Computed values

Crystal	Symmetry	Functional	Result
Zr5Ge2Bi2	Cmce	r2SCAN meta-GGA	E_form -0.7 eV/atom
Mg14Rh6IrCu21	P-1	r2SCAN meta-GGA	cell volume per atom 14 Å³/atom